DFT results

| formula | space group | case | theory | result |
|---|---|---|---|---|
| Rh4ZnGe2 | P4/mmm | neutral N interstitial, 28-atom cell | r2SCAN+D3(BJ)-ATM | density of states within about 0.4 eV of the Fermi energy 0.286 states/eV per atom |
| Zr2Ta2WC5 | C2/m | neutral H interstitial, 30-atom cell | r2SCAN-L | density of states within about 0.4 eV of the Fermi energy 0.298 states/eV per atom |
| D022 Pd$_3$In | - | Pd-site Pt (site 1 of 2), 1 in 24 | GGA-PBEsol | density of states within about 0.4 eV of the Fermi energy 0.593 states/eV per atom |
| monoclinic CdSn$_5$O$_6$ | Pm, #6 | - | rev-vdW-DF2 | density of states within about 0.4 eV of the Fermi energy 0.090 states/eV per atom |
| trigonal Ba$_3$CaRu$_2$O$_9$ | P$\bar{3}$m1, #164 | Ru-site Fe, 16.7% Fe | HSE | density of states within about 0.4 eV of the Fermi energy 0.000 states/eV per atom; net spin magnetisation per cell 0.000 μ_B; maximum local spin moment 2.736 μ_B |
| hexagonal IrCo$_6$ | P$\bar{6}$m2, #187 | Co-site Pd (site 4 of 7), 8.33% Pd | HSE | density of states within about 0.4 eV of the Fermi energy 0.355 states/eV per atom; near-E$_F$ spin polarization -9.23 %; net spin magnetisation per cell 22.61 μ_B; maximum local spin moment 2.232 μ_B |
| orthorhombic TiMoPd$_6$ | Pmm2, #25 | neutral Mo-on-Ti antisite defect, 32-atom cell | r²SCAN | density of states within about 0.4 eV of the Fermi energy 0.669 states/eV per atom |
| 9R-BaRuO3 | R-3m | Hf substituting for Ru (site 1 of 2), 1 in 6 | GGA-PBEsol | density of states within about 0.4 eV of the Fermi energy 0.553 states/eV per atom |
| KBaTa2O6 | Fm-3m | - | HSE | density of states within about 0.4 eV of the Fermi energy 0.156 states/eV per atom |
| monoclinic Sr$_4$Ni$_4$Sn$_2$Si$_3$Ge$_3$ | Cm, #8 | - | r²SCAN | density of states within about 0.4 eV of the Fermi energy 0.428 states/eV per atom; E$_{mix}$ (ref. Sr$_2$Ni$_2$SnSi$_3$ and Sr$_2$Ni$_2$SnGe$_3$, both Cm) -0.194 meV per atom |
| delta′-niobium(III) nitride | P6$_3$/mmc, #194 | Nb-site Lu, 1 in 18 | rev-vdW-DF2 | density of states within about 0.4 eV of the Fermi energy 0.271 states/eV per atom |
| YMgZn11 | C2/m | middle pair | r2SCAN+rVV10 | density of states within about 0.4 eV of the Fermi energy 0.219 states/eV per atom; pair interaction energy E$_{int}$ (negative values indicate attraction) -0.042 eV |